Calculated properties

Q: What does r²SCAN+rVV10 give for tetragonal (P42/nmc) Hf₀.₅Zr₀.₅O₂ doped with 9.38 at.% Si (cation basis) (fully relaxed, single Zr₁₅Hf₁₄Si₃O₆₄ SQS) (remark: the tetragonal cell is distorted, and is tetragonal only on average)?
A: The volume/cation is 33.10 Å3.